Calculated properties

We ran MACE-MPA-0 (machine-learned potential) on KYbO2 (R-3m) and found that its formation energy from the elements is -2.11 eV/atom.
When B7NSb6 (I-4m2) is calculated with r²SCAN, the formation energy from the elements is 0.54 eV/atom.
When La2Rh (R-3m) is calculated with LDA (remark: doubtful: it includes the strain energy of another functional's geometry), the formation energy from the elements is -0.48 eV/atom.
When MoPt5 (P-62m) is calculated with PBEsol, the formation energy from the elements is -0.19 eV/atom.
When MgSn2ZnTe4 (Pmm2) is calculated with HSE06, the formation energy from the elements is -0.36 eV/atom.
We ran PBEsol on La3Cu2Sn4 (C2/m) and found that its formation energy from the elements is -0.66 eV/atom.
When LaB4C4 (P-6m2) is calculated with r²SCAN, the formation energy from the elements is -0.21 eV/atom.
We ran rVV10 on C8H8O2Se2 (P-1) and found that its formation energy from the elements is -0.18 eV/atom.
We ran AM05 on Ti2CrAg (P4/mmm) (remark: doubtful: it includes the strain energy of another functional's geometry) and found that its formation energy from the elements is -0.03 eV/atom.
When CdGa4P4Se (R3m) is calculated with PBEsol, the formation energy from the elements is -0.39 eV/atom.
When Ag3RuF7 (Cm) is calculated with HSE06 (remark: doubtful: it includes the strain energy of another functional's geometry), the formation energy from the elements is -1.47 eV/atom.
When Hf3TiP4 (P-3m1) is calculated with PBEsol, the formation energy from the elements is -1.34 eV/atom.
We ran OFR2 on Sr2NF (Fd-3m) (remark: doubtful: it includes the strain energy of another functional's geometry) and found that its formation energy from the elements is -1.96 eV/atom.
When AuSn (R-3m) is calculated with PBEsol, the formation energy from the elements is -0.15 eV/atom. As measured, AuSn (nickel arsenide structure, P63/mmc) has a formation enthalpy of -31 kJ/mol.
We ran TM on Au7Ag2In2 (C2/m) (remark: doubtful: it includes the strain energy of another functional's geometry) and found that its formation energy from the elements is -0.03 eV/atom.
When Zr4C2PSe (P-6m2) is calculated with PBEsol, the formation energy from the elements is -1.25 eV/atom.
We ran vdW-DF on C12H8AgN5O3 (C2) (remark: doubtful: it includes the strain energy of another functional's geometry) and found that its formation energy from the elements is 0.00 eV/atom.
When HfTaGe (P4/nmm) is calculated with LDA (remark: doubtful: it includes the strain energy of another functional's geometry), the formation energy from the elements is -0.59 eV/atom.
We ran r²SCAN on Fe5Co2Pd (R3m) and found that its formation energy from the elements is -0.04 eV/atom.
When Sn5SSe5Te4 (P3m1) is calculated with rev-vdW-DF2, the formation energy from the elements is -0.23 eV/atom.
When LiBa4Ta3O12 (Im-3m) is calculated with WC (remark: doubtful: it includes the strain energy of another functional's geometry), the formation energy from the elements is -3.18 eV/atom.
We ran TM on La6As2SbBi3 (C2/m) (remark: doubtful: it includes the strain energy of another functional's geometry) and found that its formation energy from the elements is -1.27 eV/atom.
We ran BEEF-vdW on Mo3VSe3Te5 (P3m1) (remark: doubtful: it includes the strain energy of another functional's geometry) and found that its formation energy from the elements is -0.37 eV/atom.
We ran LAK on Hf2ZrGeO8 (P-42m) and found that its formation energy from the elements is -3.40 eV/atom.